First-principles data

ordered Sr0.5Ca0.5Pd2In in P-6m2, no. 187 by r²SCAN → elastic constant C11 129 GPa, elastic constant C12 63.4 GPa, elastic constant C13 27.0 GPa, elastic constant C33 59.9 GPa, elastic constant C44 23.7 GPa